Within r2SCAN+rVV10, a gain peak (mostly the symmetric C-H stretch of CH3 bonded to Al) in the infrared difference spectrum (after less before, reacting groups only, field normal to the surface, 20 cm-1 line width) of the step O-SiMe3* + [AlMe2(OiPr)]2 → O-Al2Me3(OiPr)2* + SiMe4 (earlier: SiMe3(NMe2) binds at O-H and loses NMe2 as HNMe2) on hydroxylated α-cristobalite SiO2(101) (single silanols, 4.9 OH/nm²) (1.6 nm² supercell) (remark: such values missed their lab check in r2SCAN+rVV10; the product may have lower forms) is found to have a harmonic vibrational wavenumber ν̃ of 2992 cm^-1.